Simulation summary

Formula; System; Method; Remark; Molybdenum 3d5/2 electron binding energy below the Fermi level after calibration against a single experimental peak [eV]; Binding energy offset of the molybdenum 3d5/2 photoemission peak from the substrate's own peak [eV]
adsorbate-free Mo(110); "surface Mo atom (bonded to 10 Mo, and to N of the adsorbate; 0.1 Å above the adsorbate-free surface's top heavy atom) beside the adsorbed product of the step NMe2* → MeN=CH2* + H* (earlier: NMe2 is adsorbed alone), adsorbate coverage of 0.89 per nm²"; PBEsol ΔSCF on r²SCAN+rVV10 geometries; "its lab check passed, but had no case like this; the product may have lower forms"; 227.80; -0.09